Q: What does r2SCAN+D3(BJ) give for ordered InTe0.5Se0.5 [P3m1] (P3m1-type order, 0% pairs of dissimilar atoms)?
A: The volume is 32.6 Å³ per atom.